* monoclinic As₂Se₃ (space group P2₁/c, #14), Ag replacing As, on the 4e site with 3 Se neighbours at a mean 2.42 Å: r²SCAN+rVV10 with HSE06 band edges (remark: a charge may not be stable) zero-phonon line for hole capture in charge state -1 1.02 eV, relaxation energy for hole capture in charge state -1 0.50 eV, classical barrier height E_b for nonradiative h⁺ capture at q = -1 0.13 eV
* InAl3As4 (space group P-43m), vanadium (V, which isn't a vacancy) on Al's site, an ordered alloy: r²SCAN with HSE06 band edges (remark: this method missed its lab check on levels) zero-phonon line for hole capture in charge state -1 1.62 eV, relaxation energy for hole capture in charge state -1 0.15 eV, avg. phonon energy (h⁺ capture at q = -1) 27 meV, Huang–Rhys factor (lower bound) for hole capture in the -1 charge state 5.4, classical barrier height E_b for nonradiative h⁺ capture at q = -1 3.68 eV, PL band width W(300 K) for hole capture by the -1 state 0.21 eV
* ordered Ga₀.₇₅Al₀.₂₅P (space group P4̄3m, #215), Ca replacing Al, an ordered alloy: DD-RSH-CAM (remark: not converged with the cell's size; this method missed its lab check on levels) ZPL of the conduction-band-to-defect transition (initial charge state 0) 1.98 eV, reorganization energy for electron capture by the q = 0 defect 0.24 eV, mean phonon energy E_ph for capture of an electron by the 0 charge state 27 meV, lower limit on the Huang–Rhys factor for electron capture by a center of charge 0 9.1, classical electron capture barrier ΔE_b (initial charge 0) 3.17 eV, PL peak position for radiative electron capture by the 0 charge state 1.74 eV
* ceria (CeO₂) (space group Fm3̄m, #225), P in an interstitial position: r²SCAN with HSE06 band edges (remark: a lower state may be missing) zero-phonon line for hole capture in charge state +1 2.50 eV, relaxation energy for hole capture in charge state +1 0.38 eV, avg. phonon energy (h⁺ capture at q = +1) 53 meV, Huang–Rhys factor (lower bound) for hole capture in the +1 charge state 7.0, classical barrier height E_b for nonradiative h⁺ capture at q = +1 3.00 eV, PL band width W(300 K) for hole capture by the +1 state 0.38 eV
* ordered Ga₀.₈₇₅Al₀.₁₂₅As (space group F4̄3m, #216), Hf replacing Ga, an ordered alloy, on the 24g site with 4 As neighbours at a mean 2.46 Å: DD-RSH-CAM (remark: this method missed its lab check on levels) zero-phonon line for hole capture in charge state 0 1.35 eV, relaxation energy for hole capture in charge state 0 0.08 eV, emission maximum assuming radiative hole capture by a center of charge 0 1.28 eV, PL band width W(300 K) for hole capture by the 0 state 0.15 eV
* zinc-blende ZnS (space group F-43m), Fe on Zn's site: DD-RSH-CAM (remark: this method missed its lab check on levels) ZPL of the conduction-band-to-defect transition (initial charge state +1) 2.91 eV, reorganization energy for electron capture by the q = +1 defect 0.39 eV, mean phonon energy E_ph for capture of an electron by the +1 charge state 40 meV, lower limit on the Huang–Rhys factor for electron capture by a center of charge +1 9.7, classical electron capture barrier ΔE_b (initial charge +1) 4.10 eV, PL peak position for radiative electron capture by the +1 charge state 2.52 eV
* ordered AlSb₀.₁₂₅As₀.₈₇₅ (space group F4̄3m, #216), Sn replacing Sb, an ordered alloy: HSE06 (remark: a lower state may be missing; not checked against measurements) ZPL of the conduction-band-to-defect transition (initial charge state 0) 0.93 eV, reorganization energy for electron capture by the q = 0 defect 0.30 eV, mean phonon energy E_ph for capture of an electron by the 0 charge state 39 meV, lower limit on the Huang–Rhys factor for electron capture by a center of charge 0 7.7, classical electron capture barrier ΔE_b (initial charge 0) 0.33 eV, PL peak position for radiative electron capture by the 0 charge state 0.63 eV
* alpha-TeO₂, vanadium replacing Te: r²SCAN with HSE06 band edges (remark: this method missed its lab check on levels) zero-phonon line for hole capture in charge state 0 2.23 eV, relaxation energy for hole capture in charge state 0 1.06 eV, avg. phonon energy (h⁺ capture at q = 0) 65 meV, Huang–Rhys factor (lower bound) for hole capture in the 0 charge state 16.2, classical barrier height E_b for nonradiative h⁺ capture at q = 0 0.32 eV, PL band width W(300 K) for hole capture by the 0 state 0.67 eV
* rhombohedral AlLaO₃ (space group R3̄c, #167), N replacing O: DD-RSH-CAM (remark: this method missed its lab check on levels) ZPL of the conduction-band-to-defect transition (initial charge state 0) 3.65 eV, reorganization energy for electron capture by the q = 0 defect 1.12 eV, mean phonon energy E_ph for capture of an electron by the 0 charge state 64 meV, lower limit on the Huang–Rhys factor for electron capture by a center of charge 0 17.7, classical electron capture barrier ΔE_b (initial charge 0) 1.42 eV, PL peak position for radiative electron capture by the 0 charge state 2.53 eV
* ordered Mg₀.₅Zn₀.₅O (space group Pmc2₁, #26), Au in an interstitial position, an ordered alloy: HSE06 (remark: a lower state may be missing; a charge may not be stable; this method missed its lab check on levels) ZPL of the conduction-band-to-defect transition (initial charge state +2) 3.57 eV, reorganization energy for electron capture by the q = +2 defect 1.05 eV, PL peak position for radiative electron capture by the +2 charge state 2.52 eV, 300 K emission peak width (FWHM) for capture of a CBM electron by the +2 charge state 0.61 eV
* orthorhombic Sb₂Se₃ (space group Pnma, #62), B in an interstitial position: r²SCAN+rVV10 with HSE06 band edges (remark: a lower state may be missing) zero-phonon line for hole capture in charge state +2 0.77 eV
* α-AlF₃, Ca replacing Al: DD-RSH-CAM (remark: this method missed its lab check on levels) ZPL of the conduction-band-to-defect transition (initial charge state 0) 10.97 eV, reorganization energy for electron capture by the q = 0 defect 4.00 eV, mean phonon energy E_ph for capture of an electron by the 0 charge state 35 meV, lower limit on the Huang–Rhys factor for electron capture by a center of charge 0 115.5, classical electron capture barrier ΔE_b (initial charge 0) 3.05 eV, PL peak position for radiative electron capture by the 0 charge state 6.98 eV
* Si₂CN₄ (space group Aea2, #41), Cr replacing Si: r²SCAN with HSE06 band edges (remark: this method missed its lab check on levels) zero-phonon line for hole capture in charge state -1 2.97 eV, relaxation energy for hole capture in charge state -1 0.98 eV, avg. phonon energy (h⁺ capture at q = -1) 94 meV, classical barrier height E_b for nonradiative h⁺ capture at q = -1 1.01 eV, PL band width W(300 K) for hole capture by the -1 state 0.73 eV
* Al₂MgO₄ spinel, Gd replacing Al: DD-RSH-CAM (remark: the carriers may be the host's own) ZPL of the conduction-band-to-defect transition (initial charge state +1) 7.71 eV, reorganization energy for electron capture by the q = +1 defect 1.45 eV, mean phonon energy E_ph for capture of an electron by the +1 charge state 72 meV, lower limit on the Huang–Rhys factor for electron capture by a center of charge +1 20.0, classical electron capture barrier ΔE_b (initial charge +1) 6.78 eV, PL peak position for radiative electron capture by the +1 charge state 6.26 eV
* ordered Mg₀.₇₅Cd₀.₂₅Te (space group P4̄3m, #215), Mo replacing Cd, an ordered alloy: HSE06 ZPL of the conduction-band-to-defect transition (initial charge state +1) 1.62 eV, reorganization energy for electron capture by the q = +1 defect 0.35 eV, mean phonon energy E_ph for capture of an electron by the +1 charge state 23 meV, lower limit on the Huang–Rhys factor for electron capture by a center of charge +1 15.4, classical electron capture barrier ΔE_b (initial charge +1) 1.13 eV, PL peak position for radiative electron capture by the +1 charge state 1.27 eV
* BN (space group F4̄3m, #216), Br replacing N: HSE06 zero-phonon line for hole capture in charge state +1 4.55 eV, relaxation energy for hole capture in charge state +1 1.07 eV, avg. phonon energy (h⁺ capture at q = +1) 108 meV, Huang–Rhys factor (lower bound) for hole capture in the +1 charge state 10.0, classical barrier height E_b for nonradiative h⁺ capture at q = +1 2.82 eV, emission maximum assuming radiative hole capture by a center of charge +1 3.48 eV
* macedonite (TiPbO₃), Fe replacing Pb: HSE06 (remark: this method missed its lab check on levels) ZPL of the conduction-band-to-defect transition (initial charge state +1) 1.76 eV, reorganization energy for electron capture by the q = +1 defect 1.52 eV, mean phonon energy E_ph for capture of an electron by the +1 charge state 74 meV, lower limit on the Huang–Rhys factor for electron capture by a center of charge +1 20.5, classical electron capture barrier ΔE_b (initial charge +1) 0.01 eV
* rutile TiO₂ (space group P4₂/mnm, #136), Cr replacing Ti: DD-RSH-CAM (remark: this method missed its lab check on levels) zero-phonon line for hole capture in charge state -2 3.36 eV, relaxation energy for hole capture in charge state -2 0.97 eV, avg. phonon energy (h⁺ capture at q = -2) 82 meV, Huang–Rhys factor (lower bound) for hole capture in the -2 charge state 11.8, classical barrier height E_b for nonradiative h⁺ capture at q = -2 1.48 eV, emission maximum assuming radiative hole capture by a center of charge -2 2.40 eV
* Al₇BN₈ (space group Cm, #8), Ba replacing Al, an ordered alloy, on the 4b site with 4 N neighbours at a mean 1.90 Å: r²SCAN with HSE06 band edges + a polaron self-interaction correction (remark: a lower state may be missing; this method missed its lab check on levels) ZPL of the conduction-band-to-defect transition (initial charge state 0) 3.28 eV, reorganization energy for electron capture by the q = 0 defect 0.72 eV, mean phonon energy E_ph for capture of an electron by the 0 charge state 77 meV, lower limit on the Huang–Rhys factor for electron capture by a center of charge 0 9.3, classical electron capture barrier ΔE_b (initial charge 0) 2.30 eV, 300 K emission peak width (FWHM) for capture of a CBM electron by the 0 charge state 0.58 eV
* α-MoTe₂, Pd replacing Mo: r²SCAN+rVV10 with HSE06 band edges ZPL of the conduction-band-to-defect transition (initial charge state +1) 0.68 eV, reorganization energy for electron capture by the q = +1 defect 0.15 eV, mean phonon energy E_ph for capture of an electron by the +1 charge state 14 meV, lower limit on the Huang–Rhys factor for electron capture by a center of charge +1 10.1, classical electron capture barrier ΔE_b (initial charge +1) 0.48 eV, 300 K emission peak width (FWHM) for capture of a CBM electron by the +1 charge state 0.21 eV